Computed values

[G0W0@ωB97X-D3(BJ)//ωB97X-D3(BJ)] gaseous AlCl3(C2H4), name: trichloro(ethylene)aluminium (remark: not checked against measurements): BE of occupied level 2 (levels counted from the highest, degeneracies grouped) = 11.6 eV, BE of occupied level 3 (levels counted from the highest, degeneracies grouped) = 11.9 eV, BE of occupied level 4 (levels counted from the highest, degeneracies grouped) = 12.2 eV, BE of occupied level 5 (levels counted from the highest, degeneracies grouped) = 13.4 eV, BE of occupied level 6 (levels counted from the highest, degeneracies grouped) = 14.7 eV, BE of occupied level 7 (levels counted from the highest, degeneracies grouped) = 15.5 eV
[G0W0@ωB97X-D3(BJ)//ωB97X-D3(BJ)] gaseous MgCl(OMe), name: chloro(methoxo)magnesium (remark: not checked against measurements): BE of occupied level 2 (levels counted from the highest, degeneracies grouped) = 11.6 eV, BE of occupied level 3 (levels counted from the highest, degeneracies grouped) = 12.7 eV, BE of occupied level 4 (levels counted from the highest, degeneracies grouped) = 15.1 eV, BE of occupied level 5 (levels counted from the highest, degeneracies grouped) = 15.3 eV, BE of occupied level 6 (levels counted from the highest, degeneracies grouped) = 21.8 eV, BE of occupied level 7 (levels counted from the highest, degeneracies grouped) = 24.1 eV
[G0W0@ωB97X-D3(BJ)//ωB97X-D3(BJ)] gaseous Ga(OMe), name: methoxogallium (remark: not checked against measurements): BE of occupied level 2 (levels counted from the highest, degeneracies grouped) = 10.2 eV, BE of occupied level 3 (levels counted from the highest, degeneracies grouped) = 10.9 eV, BE of occupied level 4 (levels counted from the highest, degeneracies grouped) = 15.1 eV, BE of occupied level 5 (levels counted from the highest, degeneracies grouped) = 15.8 eV, BE of occupied level 6 (levels counted from the highest, degeneracies grouped) = 21.7 eV, BE of occupied level 7 (levels counted from the highest, degeneracies grouped) = 26.0 eV
[G0W0@ωB97X-D3(BJ)//ωB97X-D3(BJ)] gaseous Ga(OEt), name: ethoxogallium (remark: not checked against measurements): BE of occupied level 2 (levels counted from the highest, degeneracies grouped) = 10.1 eV, BE of occupied level 3 (levels counted from the highest, degeneracies grouped) = 10.8 eV, BE of occupied level 4 (levels counted from the highest, degeneracies grouped) = 13.4 eV, BE of occupied level 5 (levels counted from the highest, degeneracies grouped) = 14.7 eV, BE of occupied level 6 (levels counted from the highest, degeneracies grouped) = 15.7 eV, BE of occupied level 7 (levels counted from the highest, degeneracies grouped) = 16.0 eV
[G0W0@ωB97X-D3(BJ)//ωB97X-D3(BJ)] gaseous ZnHMe, name: hydrido(methyl)zinc (remark: not checked against measurements): BE of occupied level 2 (levels counted from the highest, degeneracies grouped) = 12.1 eV, BE of occupied level 3 (levels counted from the highest, degeneracies grouped) = 13.7 eV, BE of occupied level 4 (levels counted from the highest, degeneracies grouped) = 17.0 eV, BE of occupied level 5 (levels counted from the highest, degeneracies grouped) = 17.1 eV, BE of occupied level 6 (levels counted from the highest, degeneracies grouped) = 21.9 eV
[G0W0@ωB97X-D3(BJ)//ωB97X-D3(BJ)] gaseous InH3(PMe3), name: trihydrido(trimethylphosphine)indium (remark: not checked against measurements): BE of occupied level 2 (levels counted from the highest, degeneracies grouped) = 9.6 eV, BE of occupied level 3 (levels counted from the highest, degeneracies grouped) = 12.8 eV, BE of occupied level 4 (levels counted from the highest, degeneracies grouped) = 13.6 eV, BE of occupied level 5 (levels counted from the highest, degeneracies grouped) = 14.5 eV, BE of occupied level 6 (levels counted from the highest, degeneracies grouped) = 15.0 eV, BE of occupied level 7 (levels counted from the highest, degeneracies grouped) = 15.7 eV
[G0W0@ωB97X-D3(BJ)//ωB97X-D3(BJ)] gaseous SnCl3(NEt2), name: trichloro(diethylamido)tin (remark: not checked against measurements): BE of occupied level 2 (levels counted from the highest, degeneracies grouped) = 11.6 eV, BE of occupied level 3 (levels counted from the highest, degeneracies grouped) = 11.8 eV, BE of occupied level 4 (levels counted from the highest, degeneracies grouped) = 12.2 eV, BE of occupied level 5 (levels counted from the highest, degeneracies grouped) = 12.7 eV, BE of occupied level 6 (levels counted from the highest, degeneracies grouped) = 13.0 eV, BE of occupied level 7 (levels counted from the highest, degeneracies grouped) = 13.1 eV
[G0W0@ωB97X-D3(BJ)//ωB97X-D3(BJ)] gaseous GaCl, name: gallium monochloride (remark: not checked against measurements): BE of occupied level 2 (levels counted from the highest, degeneracies grouped) = 11.4 eV, BE of occupied level 3 (levels counted from the highest, degeneracies grouped) = 14.2 eV, BE of occupied level 4 (levels counted from the highest, degeneracies grouped) = 24.2 eV, BE of occupied level 5 (levels counted from the highest, degeneracies grouped) = 26.7 eV, BE of occupied level 6 (levels counted from the highest, degeneracies grouped) = 27.1 eV
[G0W0@ωB97X-D3(BJ)//ωB97X-D3(BJ)] gaseous InMe(NMe2)2, name: bis(dimethylamido)(methyl)indium (remark: not checked against measurements): BE of occupied level 2 (levels counted from the highest, degeneracies grouped) = 8.2 eV, BE of occupied level 3 (levels counted from the highest, degeneracies grouped) = 10.0 eV, BE of occupied level 4 (levels counted from the highest, degeneracies grouped) = 10.5 eV, BE of occupied level 5 (levels counted from the highest, degeneracies grouped) = 12.7 eV, BE of occupied level 6 (levels counted from the highest, degeneracies grouped) = 12.9 eV, BE of occupied level 7 (levels counted from the highest, degeneracies grouped) = 13.5 eV
[G0W0@ωB97X-D3(BJ)//ωB97X-D3(BJ)] gaseous AlMe2(NEtMe), name: (ethylmethylamido)dimethylaluminium (remark: not checked against measurements): BE of occupied level 2 (levels counted from the highest, degeneracies grouped) = 10.1 eV, BE of occupied level 3 (levels counted from the highest, degeneracies grouped) = 10.9 eV, BE of occupied level 4 (levels counted from the highest, degeneracies grouped) = 12.2 eV, BE of occupied level 5 (levels counted from the highest, degeneracies grouped) = 12.7 eV, BE of occupied level 6 (levels counted from the highest, degeneracies grouped) = 13.0 eV, BE of occupied level 7 (levels counted from the highest, degeneracies grouped) = 13.5 eV
[G0W0@ωB97X-D3(BJ)//ωB97X-D3(BJ)] gaseous SnCl3(NMe2), name: trichloro(dimethylamido)tin (remark: not checked against measurements): BE of occupied level 2 (levels counted from the highest, degeneracies grouped) = 12.0 eV, BE of occupied level 3 (levels counted from the highest, degeneracies grouped) = 12.0 eV, BE of occupied level 4 (levels counted from the highest, degeneracies grouped) = 12.4 eV, BE of occupied level 5 (levels counted from the highest, degeneracies grouped) = 13.1 eV, BE of occupied level 6 (levels counted from the highest, degeneracies grouped) = 13.7 eV, BE of occupied level 7 (levels counted from the highest, degeneracies grouped) = 13.8 eV
[G0W0@ωB97X-D3(BJ)//ωB97X-D3(BJ)] gaseous SnCl3(NHtBu), name: (tert-butylamido)trichlorotin (remark: not checked against measurements): BE of occupied level 2 (levels counted from the highest, degeneracies grouped) = 11.7 eV, BE of occupied level 3 (levels counted from the highest, degeneracies grouped) = 11.9 eV, BE of occupied level 4 (levels counted from the highest, degeneracies grouped) = 12.3 eV, BE of occupied level 5 (levels counted from the highest, degeneracies grouped) = 12.6 eV, BE of occupied level 6 (levels counted from the highest, degeneracies grouped) = 13.2 eV, BE of occupied level 7 (levels counted from the highest, degeneracies grouped) = 13.7 eV